First-principles data

- LaSc2RuO6 in R3, +2.25% shear strain between [0001] and [1-100]: r2SCAN meta-GGA net moment 0.10 μB/atom
- LuGaSn in Imma, at 1.5 GPa: PBE+D3(BJ) density of states within about 0.2 eV of the Fermi level 0.475 states/eV per atom
- Ti₃ZrNb₂N₆ in P3m1: DFT (PBE) computed band gap 0.00 eV
- Al₄P₃As in Amm2, (001) biaxial strain, ε = +2%: DFT-LDA mean electron mass 0.34 m_e